First-principles data

r2SCAN ΔSCF gives the mean line of the regular N atoms inside the electrode in a stack of orthorhombic Hf0.5Zr0.5O2 between TiN(111) electrodes (remark: one small model of the interface) a core-level N 1s binding energy (from the Fermi level, calibrated to one measured line) of 397.06 eV.